aqueous reaction Si(NH$_2$)$_2$(OH)-NHSiH$_3$ + F⁻ (Si–N cleavage, SiN_x cluster model), associative alternative to the lowest reaction path identified, at 1 M etchant with 2 more explicit waters / LC-ωPBE-D3(BJ)/SMD//B3LYP-D4 (remark: this method missed its lab check; ωB97M-V's Si-N barriers are far below those from measured etch rates) / Gibbs energy barrier at 25 °C (largest rise from the reactants or any minimum reached first) 68.5 kJ/mol
Si–Si bond cleavage by water in the Si cluster model SiH$_2$(SiH$_3$)-SiH$_3$ in the aqueous phase, +6 explicit H2O, pure H2O, associative, not the lowest path found / ωB97M-V/C-PCM//B3LYP-D4 (remark: this method missed its lab check) / Gibbs energy barrier at 25 °C (largest rise from the reactants or any minimum reached first) 135.7 kJ/mol
Si–N bond cleavage in SiF$_3$-NHBH$_2$ (a cluster model of SiBN) by OH⁻ in aqueous solution, associative alternative to the lowest reaction path identified, at 1 M etchant with 3 more explicit waters / DLPNO-CCSD(T)/CBS//B3LYP-D4 plus ωB97M-V/SMD solvation (remark: this method missed its lab check; ωB97M-V's Si-N barriers are far below those from measured etch rates) / Gibbs energy barrier at 25 °C (largest rise from the reactants or any minimum reached first) 100.4 kJ/mol
the aqueous cleavage of the W-O bond of WO2(OH)-OWO2OH (a cluster model of WO3) by HF2⁻, 4 further explicit waters, etchant at 1 mol/L, a path on which the metal first binds the new group / ωB97M-V/C-PCM//B3LYP-D4 (remark: this method missed its lab check; the metal has fewer neighbors than in many solids, so may react far more easily than its film; the metal may hold too few waters; ωB97M-V's barriers on metals are below measured ones; forms with a further bridge, which can be much lower, were left out) / Gibbs energy barrier at 25 °C (largest rise from the reactants or any minimum reached first) 71.4 kJ/mol / log10 of the Eyring rate per bond in s⁻¹ (25 °C, 1 mol/L of etchant) 0.3